First-principles data

Crystal & Space group & Functional & Remark & Electron effective mass [m0] \\
\hline
CdMnTe2 & P3m1 & DFT (LDA) & not the ground state; doubtful: the gap is so narrow that the bands may be inverted & 0.99 \\